DFT results

Calculations on WSb2Se5 (space group #14) with r2SCAN+rVV10 yield a calculated minimum direct band gap of 0.71 eV.
Calculations on BaMgMoO5 (space group P-1) with r2SCAN meta-GGA yield a volume of 15.5 Å³/atom.